First-principles data

formula  case  method  remark  result
TiN(111), with a full layer of O in the places of the next N, and H on one O in three, carrying the product of Ru(chd)(CO)3 → Ru(chd)(CO)2* + CO  reaction Ru(chd)(CO)2* + H2 → Ru(chd)(CO)2(H2) (which leaves the surface), 0.93 nm² cell  optB88-vdW//r2SCAN+rVV10  not checked against measurements  activation energy from the adsorbed state 0.53 eV; ΔE_TS (vs. separated reactants) 0.38 eV; final-state energy with products adsorbed, relative to reactants at infinite separation -0.10 eV; overall reaction energy, separated reactants to separated products 0.79 eV; reaction energy for desorption of the gaseous product 0.89 eV
Si(100)-2×1 fully covered by H–Si–Si–OH dimers with the same orientation along the row  reaction O-H* + Ru(tmm)(CO)3 → O-Ru(CO)3(tmm·H)* (Ru(tmm)(CO)3 = tricarbonyl(trimethylenemethane)ruthenium), 1.18 nm² cell, gas at 10 Pa  transition-state theory on r2SCAN+rVV10  this method missed its lab check on sticking probabilities  activation energy of the reaction from the adsorbed state, from the local Arrhenius slope at 250 °C 0.97 eV; log10 of the prefactor of the reaction from the adsorbed state in s⁻¹ at 250 °C 12.2; log10 of the rate constant from the adsorbed state in s⁻¹ at 250 °C 2.8; log10 of the back-reaction rate constant in s⁻¹ at 250 °C 3.3; log10 of the site-normalised forward rate (s⁻¹) at 250 °C, reverse step neglected -6.0
a-SiO2 with an OH site density of 4.1 sites/nm²  bis(ethylcyclopentadienyl)ruthenium adsorbed on a full inhibitor layer of phenylphosphonic acid (bound by PhPO3H2 + OH* → PC6H6O3* + H2O; 3.4 per nm²), 1.45 nm² cell  transition-state theory on rev-vdW-DF2//r2SCAN+rVV10  not checked against measurements; one patch of a glass that a learned potential made; the slab has a lower form; with estimated vibrations  lg(k_des/s⁻¹), molecular desorption, T = 150 °C 12.3
bare Cu(111)  reaction [C4H9S]* + AlHMe2 → Me* + [C4H9S]AlHMe (AlHMe2 = hydridodimethylaluminium) at a full inhibitor layer of butanethiol (bound by BuSH → C4H9S* + ½ H2; 6.1 per nm²), 1.48 nm² cell  rev-vdW-DF2//r2SCAN+rVV10  not checked against measurements; from a constrained structure, not a true saddle; the top may be a constrained point on the way into the layer  ΔE_TS (vs. separated reactants) 1.73 eV; activation energy from the adsorbed state 2.04 eV